Simulation summary

r²SCAN run on monoclinic bismuth magnesium sulfide (Bi2MgS4) in C2/m, (001) facet finished: surface energy = 0.14 J m⁻²
r2SCAN+DMFT at 600 K with a fixed double counting, paramagnetic run on cubic manganese iron antimonide (MnFeSb) in F-43m, double counting: fixed, kelvin: 600 finished: computed paramagnetic-phase band gap from dynamical mean-field theory = 0.0 eV, largest dynamically screened local magnetic moment along a single axis in the paramagnetic phase (DMFT) = 3.36 Bohr magnetons, largest equal-time local moment ⟨m_z²⟩^(1/2) from dynamical mean-field theory (DMFT) = 3.59 Bohr magnetons
r²SCAN run on double perovskite TaGdCa2O6 (remark: without LO-TO splitting) finished: highest optical phonon frequency at Γ = 780 cm⁻¹
r2SCAN+rVV10 run on orthorhombic Cs-Pt-Au compound Cs2PtAu2 in Cmce finished: volume = 29.4 Å3/atom
r²SCAN run on rhombohedral hafnium tungsten carbide (HfW2C2) in R-3m finished: net spin moment = 0.00 μ_B/atom
PBE0 run on monoclinic actinium beryllium oxide (Ac4Be3O9) in P2_1 finished: PBE0 band gap = 5.72 eV
r²SCAN run on trigonal barium gold arsenide (Ba13Au14As14) in P-3, neutral barium-site vacancy (VBa) finished: total magnetic moment difference (cell with one vacancy minus perfect cell) = 0.00 Bohr magnetons
r2SCAN+rVV10 run on orthorhombic magnesium zinc oxide (Mg2ZnO3) in Cmc2_1 finished: ΔHf = -2.50 eV/atom
r²SCAN run on rhombohedral Ti-Nb-Ru compound Ti3Nb2Ru2 in R-3m finished: volume = 15.7 Å3/atom
derived from HSE06, and from the study of doping limits (r2SCAN+rVV10, against HSE06's band edges) run on monoclinic ZnLi6Ge3Te2S8 in C2 finished: energy difference between the n-type and p-type doping limits = 0.84 eV
r²SCAN run on orthorhombic Sn6Zr18Si3O in Amm2, no spin finished: ΔHf = -0.81 eV/atom
DD-r2SCANH with spin-orbit coupling run on orthorhombic cadmium tin selenide (CdSnSe2) in Cmc2_1 finished: bandgap difference (lowest direct − fundamental, DD-r2SCANH) = 0.02 eV